First-principles data

Crystal, Space group, System, Theory, Remark, Result
Ta3VN4, P-6m2, "neutral tantalum on the vanadium site, 32-atom supercell, elemental reference states", optB86b-vdW, doubtful: it includes the strain energy of another functional's geometry, defect formation enthalpy ΔH_f -0.18 eV
TaCo5Al4, P4/mmm, -, mBEEF, -, mean density of states in a window of roughly ±0.2 eV centred on E_F 0.322 states/eV per atom
Mg6Ga2N, Fm-3m, -, DFT (PBEsol), -, formation energy from the elements -0.28 eV/atom
HfW2RuO8, Cmm2, "(010) surface, 10.3 Å film", DFT (PBEsol), -, specific surface energy 1.16 J/m2
TiGeSi2O8, Pm, -, GAM, -, calculated widest gap in the density of states around E_F 1.404 eV; calculated occupied-unoccupied gap 1.404 eV
Mg2ZnO3, Cmmm, -, DFT (PBEsol), -, formation energy from the elements -2.31 eV/atom
BaIrP, Cmce, "(110) surface, 9.1 Å film", r2SCAN+rVV10, doubtful, mean density of states in a window of roughly ±0.2 eV centred on E_F 0.372 states/eV per atom
(001)-oriented Ru2ZnO6 surface, P4_2/mnm, 9.1-Å-thick slab, HSE12s, doubtful, electron affinity χ 5.85 eV
Cs2MgBr4, I4/mmm, -, HSE06 hybrid DFT, -, D_calc 3.846 g/cc; nearest-neighbor distance averaged over all atoms 2.975 angstrom; lattice constant a 5.441 angstrom; length of lattice vector c 17.79 angstrom; ⟨d_NN⟩ for Br 2.691 angstrom
Zr5S2Se8, P-1, "antimony on the sulfur site, 1-in-4 replacement", HSE06+D3(BJ), -, calculated occupied-unoccupied gap 0.000 eV
(001)-oriented BaPdZn2 surface, Cmcm, 7.6-Å-thick slab, r2SCAN+SOC, doubtful: it includes the strain energy of another functional's geometry, specific surface energy 0.73 J/m2
NiAu5Cu6, Cmmm, "(010) surface, 5.8 Å film", EAM (force field), -, specific surface energy 1.35 J/m2
Y8GeAs3Te3, R-3m, -, HISS, -, mean density of states in a window of roughly ±0.4 eV centred on E_F 0.340 states/eV per atom
Nb3N2, R-3c, "neutral nitrogen-site vacancy, 40-atom host supercell, Nb-rich regime", r2SCAN meta-GGA, -, defect formation enthalpy ΔH_f -0.20 eV
Ca2PbBr6, C2/m, "two-dimensional crystal, 1L", r2SCAN+D3(BJ), -, formation energy from the elements -2.02 eV/atom
Cs3RbNa2As2, P3m1, "(11-20) surface, 8.1 Å film", HSE06 hybrid DFT, -, ionization potential 2.32 eV
(110)-oriented Ag3Cu7 surface, P4mm, 5.8-Å-thick slab, r2SCAN meta-GGA, -, calculated energy gap 0.00 eV
SnGe2C, P-6m2, "neutral germanium-site vacancy (next to 1 C), 32-atom supercell, elemental reference states", DFT-LDA, doubtful: it includes the strain energy of another functional's geometry, defect formation enthalpy ΔH_f 2.00 eV
Ti2TaNbC4, Pmmm, "neutral tantalum on the titanium site, supercell size: 32 atoms", HSE06 hybrid DFT, -, mean density of states in a window of roughly ±0.4 eV centred on E_F 0.227 states/eV per atom
Zr3S2Se3Te, -, "neutral selenium on the zirconium site (next to 1 S, 4 Se and 1 Te) in a sheet, 27-atom supercell, elemental reference states", r2SCAN+SOC, doubtful: it includes the strain energy of another functional's geometry, defect formation enthalpy ΔH_f 5.57 eV
TaPd3, -, "(10-10)-oriented film, t_film ≈ 14 Å, surface ∥ parent {10-10}_hex, Ni replacing the outermost Pd", HSEsol, -, calculated energy gap 0.00 eV
InAl3P2Sb2, Cmm2, "silicon on the antimony site, 1-in-8 replacement", DFT (PBEsol), -, calculated widest gap in the density of states around E_F 0.276 eV; calculated occupied-unoccupied gap 0.000 eV
(100)-oriented Zr6MoAg surface, C2/m, 9.3-Å-thick slab, r2SCAN meta-GGA, -, specific surface energy 1.60 J/m2
SnGeSi4N8, Pm, -, r2SCAN meta-GGA, -, D_calc 4.252 g/cc; nearest-neighbor distance averaged over all atoms 1.757 angstrom; lattice constant a 7.760 angstrom; lattice constant b 3.013 angstrom; length of lattice vector c 7.905 angstrom; lattice parameter β (conventional cell) 118.6 °